Calculated properties

With transition-state theory on HSE06-D3(BJ)//r2SCAN+rVV10, we obtain for the etch step (*Si)SiCl3 + *Ge-Cl → *Si-*Ge + SiCl4(g) (SiCl4 leaving, with a neighbour's Cl; once the site has reacted with 2 Cl2) on Cl-terminated Si0.5Ge0.5(100)-(2×1) surface with one Cl per dimer atom (in-plane supercell area: 1.22 nm2) (remark: r2SCAN+rVV10 missed its lab check on barriers; includes the strain of a crowded layer; one random arrangement of the alloy) a base-10 logarithm of the rate constant over the barrier, in s⁻¹, at 25 °C of 4.1, a base-10 logarithm of the rate constant over the barrier, in s⁻¹, at 250 °C of 7.9 and a base-10 logarithm of the rate constant over the barrier, in s⁻¹, at 600 °C of 10.0. With transition-state theory on RPBE//r2SCAN+rVV10, we obtain for the reaction SnH2* → SnH* + H* (decomposition of an adsorbed fragment; the group's H moves to a surface Si atom that is two bonds from its site) bridging the two atoms of one dimer (Si and Si) on otherwise clean Si(001)-2×1 (2.36 nm² cell) (remark: r2SCAN+rVV10 missed its lab check on barriers; the path was followed in a higher electronic state) a log k (base 10, s⁻¹), 400 °C of 9.4, a log k (base 10, s⁻¹), 600 °C of 10.2, a log k (base 10, s⁻¹), 800 °C of 10.7 and a log k (base 10, s⁻¹), 1000 °C of 11.0. Calculations on the reaction O-H* + GaMe3 → O-GaMe2* + CH4 (first ligand exchange) on amorphous SiO2 with 4.1 OH per nm² (1.45 nm² cell) with transition-state theory on HSE06-D3(BJ)//r2SCAN+rVV10 with a ωB97M-V cluster correction (remark: r2SCAN+rVV10 missed its lab check on barriers; one patch of a glass that a learned potential made) yield a log10 of the first-order rate constant in s⁻¹ for barrier crossing from the adsorbed state at 300 °C of 9.5 and a log10 of the first-order rate constant in s⁻¹ for barrier crossing from the adsorbed state at 400 °C of 9.9.